Relaxed structures from a DFT study of interstitial Zn at the Sb core of the 90° Shockley partial in GaSb (F-43m)

They can include metastable forms and reference structures, such as a clean host or a free molecule. Learned potentials proposed many of the starting structures, and made any amorphous part.

The defect in the dipole's cell (Ga288Sb288Zn), relaxed in r2SCAN:
577
Lattice="21.2393 -21.3152 0.0118 23.7565 21.3152 -0.032 0 0 17.3492" pbc="T T T"
Sb 22.127 -18.21 0.027
Ga 24.602 -17.31 0.02
Sb 24.491 -14.654 0.015
Sb 16.974 -14.638 0.018
Ga 19.484 -13.751 0.021
Ga 26.958 -13.72 0.007
Sb 11.878 -11.093 0.027
Sb 19.443 -11.09 0.015
Sb 26.921 -11.079 0.004
Ga 21.953 -10.209 0.012
Sb 29.429 -7.564 -0.002
Sb 21.981 -7.549 0.012
Ga 24.488 -6.659 0.007
Ga 31.921 -6.697 0.019
Ga 9.301 -6.621 0.023
Ga 16.981 -6.648 0.005
Sb 39.201 -4.099 -0.014
Sb 9.212 -3.957 0.025
Sb 17.102 -3.987 -0.001
Sb 24.604 -3.998 0.007
Sb 31.978 -4.047 0.017
Ga 4.153 -3.107 0.028
Ga 19.652 -3.11 0.005
Ga 27.114 -3.1 -0.002
Sb 20.005 -0.462 0.005
Ga 22.516 0.456 -0.012
Sb 22.849 3.103 0.001
Sb 38.338 3.068 0.009
Sb 15.515 3.232 0.003
Ga 25.374 4.008 -0.001
Ga 40.836 4.017 0.004
Ga 17.992 4.054 0.004
Sb 33.095 6.602 0.023
Sb 18.064 6.687 0.008
Sb 25.497 6.665 0.002
Ga 28.019 7.545 0.004
Ga 35.622 7.528 0.002
Ga 20.547 7.565 0.001
Sb 13.124 10.181 -0.014
Sb 20.571 10.212 0.006
Sb 28.06 10.208 0.003
Ga 15.606 11.049 0.027
Ga 23.06 11.102 0
Ga 30.577 11.096 0.015
Sb 23.026 13.756 0.003
Sb 30.554 13.765 0.001
Ga 18.05 14.576 -0.008
Ga 25.516 14.651 -0.003
Sb 25.415 17.308 -0.005
Ga 20.398 18.177 -0.005
Sb 3.788 -0.451 0.113
Ga 1.253 0.45 0.062
Ga 8.601 0.427 0.085
Ga 33.073 3.907 0.051
Sb 15.578 13.685 0.067
Ga 34.475 -3.227 0.203
Ga 14.946 0.673 0.345
Sb 35.007 -0.657 0.695
Ga 12.658 0.66 1.344
Sb 37.621 -0.66 1.937
Sb 13.227 -3.862 2.007
Sb 11.878 3.151 2.027
Sb 30.626 -11.102 2.148
Ga 13.172 -6.551 2.099
Ga 15.855 -3.048 2.146
Sb 31.105 -0.501 2.12
Ga 26.268 0.457 2.097
Ga 7.034 4.052 2.127
Ga 14.287 4.145 2.136
Ga 9.417 7.587 2.1
Sb 18.386 -18.195 2.188
Ga 20.877 -17.295 2.191
Sb 20.753 -14.643 2.184
Sb 28.191 -14.625 2.158
Ga 15.652 -13.797 2.187
Ga 23.246 -13.758 2.179
Sb 15.649 -11.109 2.177
Sb 23.201 -11.103 2.176
Ga 33.125 -10.289 2.162
Ga 10.619 -10.161 2.199
Ga 18.174 -10.21 2.186
Ga 25.69 -10.206 2.176
Sb 33.114 -7.664 2.167
Sb 25.714 -7.555 2.173
Sb 10.633 -7.465 2.185
Sb 18.209 -7.537 2.192
Ga 20.737 -6.661 2.183
Ga 28.208 -6.676 2.164
Sb 5.458 -3.972 2.206
Sb 20.86 -3.997 2.188
Sb 28.301 -4.02 2.164
Ga 38 -3.274 2.18
Ga 30.795 -3.157 2.184
Ga 23.386 -3.096 2.172
Ga 7.965 -3.023 2.239
Sb 16.409 -0.433 2.246
Sb 23.719 -0.446 2.155
Ga 18.898 0.446 2.205
Ga 42.511 0.468 2.157
Sb 4.599 3.098 2.178
Sb 19.145 3.101 2.175
Sb 26.632 3.103 2.154
Ga 36.918 3.854 2.173
Ga 21.64 4.002 2.172
Ga 29.204 3.964 2.159
Sb 29.293 6.639 2.164
Sb 36.88 6.565 2.161
Sb 21.759 6.658 2.171
Sb 14.351 6.755 2.172
Ga 31.837 7.503 2.204
Ga 16.844 7.561 2.177
Ga 24.258 7.559 2.171
Sb 16.852 10.193 2.191
Sb 24.302 10.217 2.173
Sb 31.866 10.199 2.181
Ga 19.327 11.088 2.176
Ga 26.807 11.112 2.17
Sb 19.286 13.734 2.177
Sb 26.787 13.775 2.17
Ga 21.761 14.633 2.169
Ga 29.295 14.679 2.174
Sb 21.651 17.286 2.162
Ga 24.12 18.191 2.157
Sb 23.774 20.849 2.171
Ga 35.589 -6.82 2.282
Ga 5.091 0.455 2.265
Sb 34.276 2.997 2.281
Sb 35.559 -4.194 2.377
Sb 7.681 -0.36 2.424
Ga 33.563 0.417 2.61
Sb 12.669 -0.383 3.874
Ga 12.08 -2.977 4.231
Ga 29.868 0.441 4.237
Ga 38.648 0.444 4.221
Ga 10.674 4.105 4.226
Sb 16.969 -14.654 4.348
Sb 24.482 -14.659 4.349
Ga 19.481 -13.764 4.35
Ga 26.96 -13.77 4.341
Sb 19.446 -11.103 4.347
Sb 26.906 -11.125 4.339
Ga 29.387 -10.256 4.323
Ga 14.391 -10.16 4.334
Ga 21.955 -10.218 4.344
Sb 21.987 -7.56 4.343
Sb 29.379 -7.624 4.332
Sb 14.408 -7.467 4.308
Ga 31.879 -6.853 4.335
Ga 24.489 -6.66 4.339
Sb 31.876 -4.237 4.33
Sb 24.605 -4.004 4.334
Ga 27.109 -3.11 4.328
Sb 27.377 -0.456 4.304
Sb 41.225 -0.467 4.264
Ga 1.243 0.454 4.343
Sb 15.435 3.098 4.28
Sb 22.863 3.103 4.336
Sb 38.314 3.091 4.322
Sb 8.208 3.225 4.329
Ga 17.92 3.983 4.338
Ga 25.39 4.004 4.325
Ga 40.837 4.002 4.314
Sb 18.033 6.637 4.344
Sb 10.656 6.733 4.254
Sb 25.513 6.667 4.33
Ga 20.52 7.534 4.339
Ga 35.624 7.508 4.337
Ga 13.128 7.597 4.339
Ga 28.036 7.559 4.328
Sb 13.118 10.219 4.343
Sb 20.555 10.188 4.341
Sb 28.087 10.231 4.331
Ga 23.042 11.091 4.34
Ga 30.61 11.14 4.341
Sb 23.007 13.747 4.339
Sb 30.621 13.829 4.334
Ga 25.498 14.639 4.334
Sb 25.384 17.295 4.329
Ga 20.406 18.197 4.326
Sb 22.129 -18.207 4.357
Ga 24.605 -17.307 4.357
Sb 11.879 -11.107 4.359
Ga 16.955 -6.61 4.358
Ga 9.387 -6.5 4.363
Sb 39.213 -4.073 4.374
Sb 17.042 -3.937 4.367
Sb 9.415 -3.791 4.365
Ga 4.113 -3.119 4.359
Ga 19.615 -3.087 4.352
Sb 3.754 -0.46 4.361
Sb 19.981 -0.441 4.426
Ga 15.152 0.426 4.395
Ga 22.528 0.454 4.36
Sb 30.43 3.058 4.356
Sb 33.088 6.592 4.405
Ga 15.619 11.027 4.371
Sb 15.603 13.652 4.413
Ga 18.051 14.595 4.357
Ga 34.287 -3.296 4.54
Ga 33.05 3.896 4.452
Ga 8.797 0.659 4.695
Sb 33.788 -0.704 5.066
Ga 11.076 0.649 5.698
Sb 31.138 -0.678 6.261
Ga 42.48 0.451 6.442
Sb 11.82 3.138 6.375
Ga 9.429 7.571 6.443
Sb 18.362 -18.207 6.518
Ga 20.86 -17.31 6.523
Sb 20.74 -14.654 6.522
Sb 28.189 -14.616 6.525
Ga 23.237 -13.771 6.52
Ga 15.702 -13.743 6.514
Sb 15.673 -11.074 6.499
Sb 23.189 -11.115 6.517
Sb 30.63 -11.108 6.489
Ga 33.116 -10.256 6.524
Ga 10.62 -10.169 6.527
Ga 18.195 -10.199 6.513
Ga 25.678 -10.224 6.506
Sb 25.693 -7.575 6.509
Sb 33.106 -7.631 6.532
Sb 10.632 -7.473 6.528
Sb 18.227 -7.537 6.507
Ga 20.751 -6.66 6.509
Ga 28.187 -6.716 6.503
Ga 13.168 -6.556 6.498
Sb 28.246 -4.073 6.505
Sb 5.431 -4.006 6.514
Sb 20.873 -4.003 6.504
Sb 13.216 -3.865 6.487
Ga 30.735 -3.279 6.479
Ga 37.954 -3.166 6.52
Ga 7.926 -3.052 6.511
Ga 23.398 -3.103 6.503
Sb 23.739 -0.455 6.514
Sb 37.655 -0.5 6.464
Ga 26.242 0.476 6.487
Sb 4.598 3.111 6.515
Sb 19.121 3.09 6.511
Sb 26.61 3.118 6.504
Ga 14.305 4.003 6.466
Ga 21.631 3.986 6.501
Ga 29.161 4.003 6.493
Ga 37.034 3.992 6.52
Ga 7.044 4.065 6.525
Sb 21.753 6.647 6.505
Sb 14.329 6.652 6.487
Sb 29.277 6.666 6.507
Sb 36.947 6.659 6.504
Ga 16.815 7.522 6.515
Ga 24.256 7.543 6.499
Ga 31.814 7.54 6.542
Sb 16.841 10.163 6.538
Sb 24.299 10.202 6.502
Sb 31.857 10.222 6.519
Ga 19.32 11.064 6.513
Ga 26.804 11.092 6.5
Sb 19.291 13.713 6.516
Sb 26.776 13.754 6.497
Ga 21.758 14.641 6.506
Ga 29.28 14.651 6.495
Sb 21.652 17.3 6.501
Ga 24.125 18.203 6.498
Sb 23.794 20.865 6.48
Ga 35.593 -6.808 6.584
Sb 35.561 -4.179 6.648
Ga 15.808 -3.007 6.56
Sb 7.341 -0.437 6.615
Ga 18.669 0.45 6.586
Ga 4.864 0.45 6.559
Sb 34.516 3.06 6.623
Sb 16.068 -0.348 6.743
Ga 35.216 0.486 6.941
Sb 11.073 -0.413 8.206
Ga 30.1 0.446 8.526
Sb 14.443 -7.519 8.645
Ga 11.711 -3.006 8.557
Sb 27.522 -0.46 8.59
Sb 41.363 -0.47 8.65
Ga 38.874 0.447 8.598
Sb 30.46 3.086 8.636
Ga 10.687 4.084 8.562
Sb 10.648 6.711 8.611
Sb 22.126 -18.21 8.691
Ga 24.601 -17.311 8.691
Sb 24.489 -14.655 8.688
Sb 16.976 -14.635 8.69
Ga 19.486 -13.75 8.692
Ga 26.956 -13.722 8.681
Sb 11.878 -11.095 8.7
Sb 19.444 -11.089 8.689
Sb 26.918 -11.082 8.678
Ga 14.404 -10.197 8.673
Ga 21.953 -10.209 8.685
Ga 29.411 -10.215 8.658
Sb 29.421 -7.571 8.673
Sb 21.98 -7.549 8.685
Ga 24.487 -6.66 8.68
Ga 31.914 -6.713 8.694
Ga 9.302 -6.621 8.696
Ga 16.981 -6.648 8.68
Sb 31.954 -4.064 8.692
Sb 39.188 -4.075 8.68
Sb 9.213 -3.957 8.698
Sb 17.102 -3.988 8.674
Sb 24.6 -3.999 8.678
Ga 4.154 -3.106 8.697
Ga 19.652 -3.11 8.679
Ga 27.109 -3.103 8.668
Sb 20.004 -0.462 8.679
Ga 1.252 0.449 8.707
Ga 22.515 0.455 8.66
Sb 8.27 3.105 8.663
Sb 22.849 3.102 8.675
Sb 38.354 3.076 8.674
Sb 15.516 3.232 8.678
Ga 33.063 3.902 8.725
Ga 25.373 4.008 8.673
Ga 40.853 4.022 8.665
Ga 17.993 4.054 8.68
Sb 33.094 6.6 8.702
Sb 18.064 6.686 8.684
Sb 25.496 6.665 8.675
Ga 28.017 7.546 8.679
Ga 35.622 7.525 8.669
Ga 13.132 7.553 8.652
Ga 20.548 7.563 8.675
Sb 13.124 10.181 8.661
Sb 20.573 10.209 8.681
Sb 28.06 10.209 8.677
Ga 15.608 11.045 8.704
Ga 23.06 11.102 8.671
Ga 30.576 11.099 8.688
Sb 15.579 13.681 8.747
Sb 23.026 13.757 8.668
Sb 30.554 13.767 8.674
Ga 18.043 14.592 8.677
Ga 25.517 14.651 8.668
Sb 25.416 17.308 8.659
Ga 20.394 18.18 8.671
Sb 3.787 -0.45 8.776
Ga 8.602 0.427 8.756
Ga 34.455 -3.276 8.86
Ga 14.946 0.673 9.02
Sb 34.926 -0.69 9.349
Ga 12.658 0.661 10.019
Sb 13.227 -3.861 10.682
Sb 37.567 -0.586 10.671
Sb 11.877 3.152 10.702
Sb 18.401 -18.199 10.849
Sb 28.191 -14.625 10.832
Sb 23.199 -11.105 10.85
Sb 30.627 -11.102 10.823
Ga 33.126 -10.288 10.838
Sb 33.112 -7.662 10.845
Sb 25.706 -7.56 10.848
Ga 28.2 -6.685 10.839
Ga 13.172 -6.549 10.774
Sb 28.282 -4.031 10.838
Ga 23.386 -3.097 10.846
Ga 15.856 -3.047 10.821
Sb 31.023 -0.525 10.779
Sb 23.716 -0.447 10.828
Ga 26.263 0.458 10.769
Ga 42.56 0.473 10.794
Sb 4.598 3.097 10.85
Sb 26.63 3.103 10.828
Ga 36.935 3.884 10.821
Ga 21.641 4 10.847
Ga 29.201 3.965 10.839
Ga 7.033 4.052 10.801
Ga 14.287 4.146 10.812
Sb 29.291 6.64 10.838
Sb 36.883 6.588 10.838
Sb 21.76 6.655 10.845
Sb 14.351 6.755 10.847
Ga 9.418 7.587 10.775
Ga 24.258 7.559 10.845
Sb 24.303 10.218 10.845
Ga 19.328 11.086 10.849
Ga 26.807 11.113 10.844
Sb 19.291 13.732 10.847
Sb 26.788 13.775 10.841
Ga 21.768 14.623 10.838
Ga 29.295 14.68 10.847
Sb 21.665 17.275 10.822
Ga 24.131 18.186 10.826
Sb 23.808 20.848 10.829
Ga 20.891 -17.294 10.862
Sb 20.754 -14.643 10.857
Ga 15.661 -13.794 10.859
Ga 23.248 -13.759 10.854
Sb 15.651 -11.106 10.853
Ga 10.619 -10.16 10.872
Ga 18.176 -10.209 10.861
Ga 25.688 -10.21 10.851
Sb 10.633 -7.464 10.859
Sb 18.21 -7.537 10.867
Ga 20.738 -6.661 10.857
Sb 5.458 -3.97 10.876
Sb 20.86 -3.998 10.862
Ga 30.775 -3.183 10.863
Ga 37.982 -3.221 10.871
Ga 7.965 -3.023 10.911
Sb 16.41 -0.433 10.922
Ga 18.9 0.445 10.88
Ga 5.091 0.455 10.93
Sb 19.145 3.1 10.851
Ga 31.833 7.511 10.879
Ga 16.845 7.561 10.854
Sb 16.852 10.193 10.869
Sb 31.864 10.204 10.853
Ga 35.587 -6.813 10.955
Sb 34.271 2.984 10.968
Sb 35.552 -4.182 11.054
Sb 7.68 -0.359 11.095
Ga 33.455 0.39 11.27
Sb 12.668 -0.382 12.55
Ga 12.079 -2.976 12.906
Sb 41.397 -0.501 12.945
Ga 29.848 0.448 12.922
Ga 36.057 1.116 12.909
Ga 10.673 4.106 12.901
Sb 10.657 6.734 12.929
Sb 22.132 -18.207 13.033
Ga 24.608 -17.308 13.032
Sb 16.965 -14.659 13.026
Sb 24.483 -14.66 13.024
Ga 19.484 -13.77 13.025
Ga 26.961 -13.772 13.016
Sb 11.878 -11.101 13.034
Sb 19.444 -11.107 13.022
Sb 26.904 -11.127 13.014
Ga 29.386 -10.259 12.998
Ga 14.391 -10.158 13.01
Ga 21.954 -10.222 13.02
Sb 21.984 -7.562 13.018
Sb 29.374 -7.629 13.008
Sb 14.409 -7.465 12.982
Ga 31.872 -6.856 13.013
Ga 24.486 -6.662 13.015
Ga 16.956 -6.609 13.033
Ga 9.387 -6.499 13.038
Sb 31.865 -4.243 13.011
Sb 39.227 -4.065 13.035
Sb 24.601 -4.006 13.01
Sb 17.043 -3.937 13.042
Sb 9.413 -3.79 13.04
Ga 4.118 -3.12 13.033
Ga 19.617 -3.087 13.027
Ga 27.105 -3.112 13.007
Sb 3.766 -0.46 13.033
Sb 27.363 -0.456 12.98
Ga 38.901 0.425 12.974
Ga 1.26 0.456 13.011
Ga 22.532 0.453 13.037
Sb 15.434 3.098 12.955
Sb 22.864 3.103 13.011
Sb 30.435 3.063 13.03
Sb 38.314 3.099 13.013
Sb 8.207 3.225 13.004
Ga 17.92 3.982 13.013
Ga 25.39 4.004 13.001
Ga 40.892 3.995 12.992
Sb 18.033 6.636 13.019
Sb 25.513 6.668 13.006
Ga 20.521 7.531 13.012
Ga 35.62 7.517 13.019
Ga 13.129 7.6 13.014
Ga 28.036 7.559 13.004
Sb 13.119 10.223 13.019
Sb 20.558 10.184 13.013
Sb 28.086 10.232 13.006
Ga 15.619 11.039 13.046
Ga 23.045 11.088 13.014
Ga 30.608 11.143 13.015
Sb 23.013 13.744 13.012
Sb 30.62 13.832 13.008
Ga 18.057 14.6 13.022
Ga 25.502 14.637 13.007
Sb 25.39 17.292 13.001
Ga 20.442 18.151 13.003
Sb 19.984 -0.441 13.102
Ga 15.152 0.426 13.07
Sb 33.085 6.6 13.071
Sb 15.603 13.667 13.089
Ga 34.269 -3.285 13.206
Ga 33.059 3.909 13.152
Ga 8.792 0.659 13.37
Sb 33.773 -0.705 13.753
Ga 11.074 0.649 14.374
Sb 31.111 -0.678 14.943
Sb 11.819 3.138 15.049
Sb 37.668 -0.508 15.119
Ga 14.304 4.002 15.14
Ga 9.43 7.573 15.119
Sb 18.375 -18.212 15.214
Ga 20.871 -17.309 15.203
Sb 20.742 -14.654 15.201
Sb 28.19 -14.615 15.2
Ga 23.239 -13.771 15.195
Ga 15.703 -13.74 15.195
Sb 15.675 -11.071 15.173
Sb 23.189 -11.115 15.193
Sb 30.632 -11.105 15.164
Ga 10.619 -10.166 15.203
Ga 18.196 -10.198 15.189
Ga 25.678 -10.225 15.181
Ga 33.118 -10.25 15.199
Sb 25.692 -7.576 15.185
Sb 33.11 -7.624 15.207
Sb 10.632 -7.471 15.203
Sb 18.229 -7.536 15.182
Ga 20.752 -6.66 15.185
Ga 28.184 -6.718 15.18
Ga 13.167 -6.554 15.173
Sb 28.242 -4.076 15.183
Sb 5.43 -4.006 15.192
Sb 20.874 -4.003 15.18
Sb 13.215 -3.863 15.162
Ga 30.73 -3.279 15.163
Ga 37.973 -3.164 15.177
Ga 7.924 -3.051 15.188
Ga 23.4 -3.103 15.181
Ga 15.808 -3.007 15.235
Sb 23.743 -0.455 15.195
Ga 4.861 0.45 15.241
Ga 26.248 0.475 15.174
Ga 42.554 0.457 15.153
Sb 4.598 3.111 15.192
Sb 19.122 3.09 15.185
Sb 26.612 3.118 15.18
Ga 21.632 3.986 15.176
Ga 29.164 4 15.17
Ga 36.999 4.01 15.223
Ga 7.044 4.065 15.201
Sb 21.754 6.647 15.18
Sb 14.329 6.652 15.161
Sb 29.278 6.665 15.182
Sb 36.949 6.673 15.184
Ga 16.814 7.525 15.188
Ga 24.257 7.543 15.175
Ga 31.816 7.542 15.215
Sb 16.841 10.166 15.21
Sb 24.299 10.203 15.179
Sb 31.857 10.224 15.193
Ga 19.323 11.06 15.182
Ga 26.804 11.093 15.176
Sb 19.297 13.707 15.18
Sb 26.775 13.754 15.174
Ga 21.767 14.628 15.184
Ga 29.28 14.651 15.171
Sb 21.67 17.284 15.188
Ga 24.139 18.198 15.175
Sb 23.845 20.863 15.164
Ga 35.593 -6.779 15.258
Sb 35.562 -4.147 15.322
Sb 7.339 -0.436 15.293
Ga 18.67 0.449 15.261
Sb 34.504 3.029 15.285
Sb 16.068 -0.348 15.417
Zn 35.217 0.489 15.656
Sb 11.071 -0.414 16.882
Ga 11.71 -3.006 17.232
Ga 30.124 0.446 17.222
Ga 38.9 0.445 17.246
Ga 10.687 4.085 17.237
Ga 14.403 -10.195 17.348
Ga 29.413 -10.209 17.332
Sb 14.443 -7.518 17.319
Sb 27.539 -0.459 17.276
Sb 41.384 -0.472 17.317
Sb 8.27 3.105 17.339
Sb 30.469 3.088 17.309
Sb 10.648 6.711 17.286
Ga 13.132 7.553 17.326
